Within PBEsol+DMFT at 600 K with no U on the anions, paramagnetic, from the conductivity under 0.5 eV, manganese chromium oxide (Mn₂CrO₆) (space group No. 136) (double counting: following, bands: pbesol, kelvin: 600, wavelength: 633) (remark: as a metal, which may be false) is found to have a DMFT plasma energy from the partial conductivity sum rule with a cutoff of 0.5 eV of 1.40 eV.

Within r2SCAN+DMFT at 600 K with no U on the anions, paramagnetic, from the conductivity under 0.5 eV, Ti₂N₂F (space group No. 15) is found to have a DMFT plasma energy from the partial conductivity sum rule with a cutoff of 0.5 eV of 2.26 eV.

Sr3Ti3O8 (space group Pmmm) (double counting: following, bands: r2scan, kelvin: 600, wavelength: 633) was studied in r2SCAN+DMFT at 600 K with no U on the anions, paramagnetic, from the conductivity under 0.5 eV, where its DMFT plasma energy from the partial conductivity sum rule with a cutoff of 0.5 eV equals 2.52 eV.

Within r2SCAN+DMFT at 600 K with a fixed double counting, paramagnetic, from the conductivity under 0.5 eV, the Sr-La-Mn-Sn compound SrLa₃Mn₄Sn₄ (space group No. 129) (double counting: fixed, bands: r2scan, kelvin: 600, wavelength: 5000) is found to have a DMFT plasma energy from the partial conductivity sum rule with a cutoff of 0.5 eV of 2.40 eV.

Al2Ti5N3 (space group R-3m) was studied in r2SCAN+DMFT at 600 K with no U on the anions, paramagnetic, from the conductivity under 0.5 eV, where its DMFT plasma energy from the partial conductivity sum rule with a cutoff of 0.5 eV equals 3.67 eV.

hafnium titanium nitride (HfTi₃N₅) (space group No. 8) was studied in r2SCAN+DMFT at 600 K with no U on the anions, paramagnetic, from the conductivity under 0.5 eV, where its DMFT plasma energy from the partial conductivity sum rule with a cutoff of 0.5 eV equals 3.03 eV.

Ti₄SiN₃ (space group No. 194) was studied in r2SCAN+DMFT at 600 K with no U on the anions, paramagnetic, from the conductivity under 0.5 eV, where its DMFT plasma energy from the partial conductivity sum rule with a cutoff of 0.5 eV equals 4.83 eV.

hafnium cobalt tin antimonide (Hf₂Co₂SnSb) (space group No. 150) was studied in r2SCAN+DMFT at 600 K with no U on the anions and a fixed double counting, paramagnetic, from the conductivity under 0.5 eV, where its DMFT plasma energy from the partial conductivity sum rule with a cutoff of 0.5 eV equals 2.02 eV.